With DFT (r2SCAN), we obtain for the metal-to-metal interface of fcc Ir(001) with an interfacial O dose of 15.2 × 10¹⁴ at/cm² (sequence from the lowest layer up, close-packed atomic rows parallel to each other) (remark: an idealized interface; a lower structure may exist) a net Bader charge per area of the O of -13.5 e/nm².